Simulation summary

Sn2CGe (R3m), neutral Ge vacancy, 28-atom cell, from the pure elements / RPBE (remark: doubtful: it includes the strain energy of another functional's geometry) / defect formation energy -0.99 eV